First-principles data

ordered Ta1.5Nb0.5Ni in Fmm2, orthorhombic by MACE-MPA-0 (machine-learned potential) → V/N 15.8 Å³ per atom
Pd7Al intermetallic in Fm-3m, cubic, on the lattice of Ag7Al by HSE06 → electronic DOS in a window of about ±0.2 eV centered on the Fermi energy 1.085 states/eV per atom